HSE06 predicts that tetragonal Bi1 In4 Sb3 [I4mm] (at 2 GPa) has a volume per atom of 28 Å3/atom.